Simulation summary

| Formula | Symmetry | Functional | Theoretical band gap Eg [eV] |
|---|---|---|---|
| Ni2 O15 V8 | C2/c, #15 | r2SCAN | 0.0 |